Simulation summary

Formula, Space group, Functional, Formation energy per atom [eV/atom], experiment
oxovanadium(V) phosphate, P4/nmm, r2SCAN, -2.42, VO(PO4) (phase not stated): formation enthalpy -1658.5 kJ/mol (298 K)